Computed values

Calculations on Sr-site C in ferroelectric Ta2Bi2SrO9 with DD-RSH-CAM (remark: a further charge may be stable) yield a most positive thermodynamically stable charge state of 2 e and a minimum stable charge state of 0.00 e. Calculations on the reaction 1/2 S2(g) → S(surface) on (010)-oriented NiSi (Pnma axes, b shortest) with 7.1 sulfur atoms per square nanometer adsorbed on its previously bare surface (1.13 nm² cell) with RPBE//r2SCAN+rVV10 (remark: not checked against measurements; a rebuilt layer, which a real surface needn't reach; the starting surface has a lower form) yield an average reaction energy from zero to this coverage of -1.86 eV and a coverage-averaged reaction energy, 3.5 nm⁻² → this coverage of -1.59 eV. Calculations on Si-site Os in TiSi2 (Fddd) (rich limits set by the pure elements or spontaneous vacancies, ignoring other compounds) with RPBE on r2SCAN geometries (remark: not checked against measurements) yield a heat of solution of bulk osmium at the Ti-rich limit of 0.71 eV and a heat of solution of bulk osmium at the Si-rich limit of 1.48 eV. Calculations on the reaction Cl* + AlMe2* → AlMe2Cl (ligand's removal by a reducing agent's fragment; following AlMe2Cl → AlMe2* + Cl*; the grafted Al is bonded to two Al of the surface) on bare Al(111) (1.10 nm² cell) with rev-vdW-DF2//r2SCAN+rVV10 (remark: not checked against measurements; no saddle was found) yield an overall activation energy, largest rise from any state to a later one, with desorption included of 0.90 eV. Calculations on the reaction 1/2 O2(g) → O(surface) on 4H-SiC(000-1) surface with every top C atom bearing one H, once 24.4 O/nm² have been adsorbed (0.98 nm² cell) with HSE06//r2SCAN+rVV10 (remark: r2SCAN+rVV10 missed its lab check on metals; a rebuilt layer, which a real surface needn't reach; on the hexagonally stacked one of this polytype's two terraces) yield an average reaction energy from zero to this coverage of -3.02 eV and a coverage-averaged reaction energy, 12.2 nm⁻² → this coverage of -3.00 eV. With HSE06 on r2SCAN geometries, we obtain for an O atom (bonded to 2 In and 1 Zn; 3.17 Å from the defect) at interstitial H (charge -1; as a hydroxyl; nearest metals Zn at 2.5 Å, Zn at 2.7 Å, In at 2.8 Å, In at 2.8 Å and In at 2.9 Å) in amorphous In-Zn-O with In:Zn = 5:1 (remark: such values missed their lab check; a learned potential made the glass; it may ionize in a larger cell; metals trap two of the electrons, and in HSE06 such forms are almost never as stable as charge +1) a ¹⁷O C_Q of 3.90 MHz. With PBEsol on HSE06 geometries, we obtain for the Ta–Y complex (Ta_Hf–Y_Hf) in monoclinic HfO2 (charge +1, spin 1/2, about C1 symmetry, nucleus: Hf with 7 O at 2.06 to 2.18 Å, 2.15 Å from the atom with the most spin) (remark: the isotropic part lacks core polarization) an isotropic component of the ¹⁷⁷Hf hyperfine tensor of -12.3 MHz and a dipolar ¹⁷⁷Hf hyperfine coupling constant T (A∥ = a_iso + 2T) of 0.34 MHz. Calculations on the etch step (*O)3SiF + CF4(g) → (*O)2SiF2 + *OCF3 (CF4 breaking the Si-O back bond) on amorphous SiO2 with 4.1 × 10¹⁴ F atoms/cm² (at the Si that starts bonded to F at 1.56, O at 1.61, O at 1.62 and O at 1.64 Å, whose 1.64 Å bond breaks, 1.45 nm² cell) with r2SCAN+rVV10 (remark: this method missed its lab check on barriers; one patch of a glass that a learned potential made; one site of one small amorphous model; the surface is metastable, as it has a lower form) yield a barrier height ΔE‡ above the adsorbed pre-reaction complex of 3.32 eV, a TS energy relative to isolated reactants of 2.98 eV, a reverse barrier height of 4.38 eV and an overall E_a (max. rise from any state to a later state) of 3.32 eV. With r2SCAN+rVV10, we obtain for the band of the antisymmetric Al-O stretch of OH bonded to two Al (one mode per cell) at the reacting site after the step O-H* + O-HfCl3* → (O)2HfCl2* + HCl (earlier: HfCl4 binds at O-H and loses Cl as HCl) on hydroxylated α-Al2O3(0001) surface with 15.3 bridging OH groups per nm² (1.4 nm² cell) (remark: not checked against measurements; the product may have lower forms; less sure, as it couples to atoms that were held) an IR intensity per cell with the field normal to the surface of 4.5 km/mol. With LAK with a full core hole on r2SCAN geometries, we obtain for an O atom (neighbours Ga at 1.78 Å (which has 4 O), Ga at 1.79 Å (4 O)) in amorphous Ga-Zn-O with Ga:Zn = 2:1 (defect-free, quenched sample 4, 1 eV broadening, energy scale calibrated to ZnO's measured peak) (remark: such values missed their lab check; a learned potential made the glass) an O K-edge absorption threshold (taken at a cross-section of 0.25 Mb) of 531.66 eV, an E_centroid (O K-edge XAS, 528–548 eV) of 538.54 eV, an O K-edge NEXAFS peak position (1st of 4) of 534.2 eV, an absorption peak position E_peak at the O K edge (peak 2 of 4) of 537.0 eV, a photon energy at the 3rd of 4 O K-edge absorption maxima of 541.2 eV and an O K-edge NEXAFS peak position (4th of 4) of 545.4 eV. With BEEF-vdW on rescaled rev-vdW-DF2 geometries, we obtain for N diffusion toward the bulk at the Al-terminated RuAl(100) surface (the most weakly bound atom of an adsorbed layer of 5.6 N atoms/nm² (4 per cell), with the others left on the surface, from its most stable site on the surface to that up to 2.15 Å deep) (remark: not checked against measurements; the saddle leads to a state with another adatom moved) an energy barrier for the entire pathway, neglecting zero-point vibrational energy of 1.62 eV. With r2SCAN+rVV10, we obtain for the reaction Si-Si + H2S → Si-SH + H-Si of one molecule with one Si-Si bond in a-Si:H with C_H = 10 at.% (simulation cell: H12Si108) (at one 2.29 Å bond picked as typical, with the attacked Si bonded to 1 H and 3 Si, and the leaving Si to 4 Si at angles of 103°, 113° and 123° to the bond) (remark: barely checked against measurements; a learned potential made the glass; some cells of the glass have a lower form; probably about 0.2 eV too low, to judge by coupled cluster on molecules; the attacked bond doesn't fully break) a relative TS energy ΔE_TS (w.r.t. the gas-phase reactant and guest-free glass) of 1.75 eV.